First-principles data

- TlPaO$_4$ (I4$_1$/a): r2SCAN meta-GGA (remark: without LO-TO splitting) top optical phonon 627 cm⁻¹
- Sm$_2$MoSiO$_8$ (I-4): r2SCAN meta-GGA (remark: without LO-TO splitting) top optical phonon 909 cm⁻¹